crystal  theory  remark  result
Te2O5(10-1)/SnO2(101) junction, fit 3  r2SCAN+rVV10 with HSE06 band edges  -  valence-band offset (Te2O5 minus SnO2) 0.308 eV; conduction-band offset (Te2O5 minus SnO2) 0.790 eV
tetragonal BaTiO3(100)/cubic CdS(110) junction  r2SCAN+rVV10 with HSE06 band edges  -  valence-band offset (BaTiO3 minus CdS) -1.43 eV; conduction-band offset (BaTiO3 minus CdS) -0.259 eV
InP(100)/Ba2CaWO6(001) junction, fit 2  r2SCAN+rVV10 with HSE06 band edges  -  valence-band offset (InP minus Ba2CaWO6) 2.27 eV; conduction-band offset (InP minus Ba2CaWO6) -0.592 eV
cubic ZnS(111)A/ZrMo2O8(20-1) junction  r2SCAN+rVV10 with HSE06 band edges  -  valence-band offset (ZnS minus ZrMo2O8) 2.04 eV; conduction-band offset (ZnS minus ZrMo2O8) 1.11 eV
CsH(100)/CuGaS2(110) junction  r2SCAN+rVV10 with HSE06 band edges  -  valence-band offset (CsH minus CuGaS2) 0.964 eV; conduction-band offset (CsH minus CuGaS2) 2.00 eV
P21/c XeF4(10-2) on P4mm BaTiO3(110)  r2SCAN+rVV10 with HSE06 band edges  -  valence-band offset (XeF4 minus BaTiO3) -0.792 eV; conduction-band offset (XeF4 minus BaTiO3) 0.571 eV
InGaO3(0001)/ZnO(11-20) junction, fit 3  r2SCAN+rVV10 with HSE06 band edges  -  valence-band offset (InGaO3 minus ZnO) -0.836 eV; conduction-band offset (InGaO3 minus ZnO) -0.0603 eV
Ca3WO6(10-1)/Ag2SO4(011) junction  r2SCAN+rVV10 with HSE06 band edges  -  valence-band offset (Ca3WO6 minus Ag2SO4) 0.330 eV; conduction-band offset (Ca3WO6 minus Ag2SO4) 1.79 eV
CaPdF6(01-12)/TiO2(101) (I4_1/amd) junction  r2SCAN+rVV10 with HSE06 band edges  -  valence-band offset (CaPdF6 minus TiO2) -1.28 eV; conduction-band offset (CaPdF6 minus TiO2) -0.439 eV
Fm-3m SrS(100) on Fd-3m Si(100)  r2SCAN+rVV10 with HSE06 band edges  -  valence-band offset (SrS minus Si) -2.07 eV; conduction-band offset (SrS minus Si) 0.229 eV
I-42d MgGeAs2(100) on C2/c V2Se9(110)  r2SCAN+rVV10 with HSE06 band edges  -  valence-band offset (MgGeAs2 minus V2Se9) 0.191 eV; conduction-band offset (MgGeAs2 minus V2Se9) 0.170 eV
Mg2Ge(110)/cubic CdSe(110) junction, fit 2  r2SCAN+rVV10 with HSE06 band edges  -  valence-band offset (Mg2Ge minus CdSe) 1.57 eV; conduction-band offset (Mg2Ge minus CdSe) 0.601 eV
NdN(100)/Sc2O3(100) junction  r2SCAN+rVV10 with HSE06 band edges  4f levels left out  valence-band offset (NdN minus Sc2O3) 3.55 eV; conduction-band offset (NdN minus Sc2O3) -1.64 eV
Fd-3m ZnAl2O4(111) on P63/mmc Al5C3N(0001)  r2SCAN+rVV10 with HSE06 band edges  -  valence-band offset (ZnAl2O4 minus Al5C3N) -1.86 eV; conduction-band offset (ZnAl2O4 minus Al5C3N) 1.88 eV
Fm-3m SrTe(100) on F-43m SiGe(110)  r2SCAN+rVV10 with HSE06 band edges  -  valence-band offset (SrTe minus SiGe) -0.869 eV; conduction-band offset (SrTe minus SiGe) 0.321 eV
Si(110)/CuGaS2(103) junction, fit 4  r2SCAN+rVV10 with HSE06 band edges  -  valence-band offset (Si minus CuGaS2) 0.595 eV; conduction-band offset (Si minus CuGaS2) -0.473 eV
Fm-3m Na2O(110) on I-42d CuInS2(110)  r2SCAN+rVV10 with HSE06 band edges  -  valence-band offset (Na2O minus CuInS2) -1.85 eV; conduction-band offset (Na2O minus CuInS2) 0.553 eV
cubic ZnS(100)/Sr2Ge(001) junction  r2SCAN+rVV10 with HSE06 band edges  -  valence-band offset (ZnS minus Sr2Ge) -1.76 eV; conduction-band offset (ZnS minus Sr2Ge) 0.864 eV
Fd-3m Ge(100) on Cmce LaOS(201)  r2SCAN+rVV10 with HSE06 band edges  -  valence-band offset (Ge minus LaOS) 1.28 eV; conduction-band offset (Ge minus LaOS) -0.561 eV
Fm-3m PbS(100) on R-3m TlBiS2(10-14)  r2SCAN+rVV10 with HSE06 band edges  -  valence-band offset (PbS minus TlBiS2) 0.0509 eV; conduction-band offset (PbS minus TlBiS2) 0.0976 eV
LiI(100)/Y2Si2O7(110) junction  r2SCAN+rVV10 with HSE06 band edges  -  valence-band offset (LiI minus Y2Si2O7) 2.34 eV; conduction-band offset (LiI minus Y2Si2O7) 0.690 eV
CaO2(001)/CaS(100) junction  r2SCAN+rVV10 with HSE06 band edges  -  valence-band offset (CaO2 minus CaS) -1.23 eV; conduction-band offset (CaO2 minus CaS) 0.485 eV
R-3m GeSb2Te4(0001) on Cmcm Ta3N5(001)  r2SCAN+rVV10 with HSE06 band edges  -  valence-band offset (GeSb2Te4 minus Ta3N5) 0.400 eV; conduction-band offset (GeSb2Te4 minus Ta3N5) -1.61 eV
Pa-3 PtP2(100) on I-42d ZnSiAs2(100)  r2SCAN+rVV10 with HSE06 band edges  -  valence-band offset (PtP2 minus ZnSiAs2) -0.497 eV; conduction-band offset (PtP2 minus ZnSiAs2) -0.434 eV